Simulation summary

When ordered Ge0.4Si0.6 (space group No. 8) is calculated with GFN1-xTB (tight binding) (remark: doubtful), the CBM effective mass is 0.31 mₑ.